Simulation summary

TaW3S7Se (space group Pm), P substituting for S (site 5 of 7), 1 in 28 | r2SCAN+D3(BJ) | substitution energy 2.11 eV
Ca<sub>6</sub>Li<sub>2</sub>N<sub>3</sub>NaSe<sub>3</sub> (space group C2/m, no. 12) | GGA-PBEsol (remark: doubtful: it relaxed to a cell whose proportions differ from the given one's by over 8%) | hole mass (harmonic mean over directions) 0.384 m_e | energy of mixing from LiCa2NSe and NaCa2NSe in the P4/mmm structure -1.086 meV/atom
FeSn<sub>4</sub> (space group P4/mcc, no. 124) | GGA-PBEsol | bulk modulus 68 GPa
chromium metal (space group Pm-3n, no. 223), substitutional yttrium atom (YCr) (12-fold site), on 1 of 32 sublattice sites | HSE (remark: doubtful: it includes the strain energy of another functional's geometry) | substitution energy 5.16 eV
CrPd<sub>5</sub>Te (space group P4/mmm, no. 123), phosphorus replacing tellurium (PTe), on 1 of 4 sublattice sites | GGA-PBEsol (remark: not the ground state) | density of states within about 0.4 eV of the Fermi level 0.797 states/eV per atom | spin polarisation near the Fermi level 66.59 % | net spin moment of the cell 14.53 μB | largest spin moment on one atom 3.264 μB
cubic scandium trifluoride | r²SCAN | shear modulus (Hill average) 43.65 GPa | Young's modulus (Hill average) 114.1 GPa | Poisson's ratio (Hill average) 0.307 | longitudinal speed of sound in a polycrystal 7.812 km/s | transverse speed of sound in a polycrystal 4.125 km/s | elastic Debye temperature 539.3 K
Cs2TeCl4Br2 (space group I4/mmm), (100) surface, 11.3 Å film | PBEsol+D3(BJ) | theoretical band gap 2.47 eV
AlCu<sub>2</sub>PtSc<sub>4</sub> (space group R-3m, no. 166), (11-20) surface, 4.6-Å-thick slab | PET-MAD-S 1.6 (machine-learned potential) | surface energy 1.32 J/m2